First-principles data

The recoil ejection of H from the surface of (2×1)-reconstructed Si(100) surface with one H per dimer atom, to which 3.4 HCl per nm² are then added (single trajectory, H bonded to 1 surface Si atom and 2.10 Å lower than the highest atom, given 3.711 eV of kinetic energy along the outward normal, 1.18 nm² supercell, T = 0 K) was studied in r2SCAN molecular dynamics, where its normal translational energy E$_n$ of H at time 2.14 fs equals 2.59 eV, its normal translational energy E$_n$ of H at time 4.96 fs equals 1.14 eV, its normal translational energy E$_n$ of H at time 9.23 fs equals 0.49 eV, its normal translational energy E$_n$ of H at time 15.25 fs equals 0.25 eV, its normal translational energy E$_n$ of H at time 22.88 fs equals 0.16 eV and its normal translational energy E$_n$ of H at time 33.13 fs equals 0.12 eV.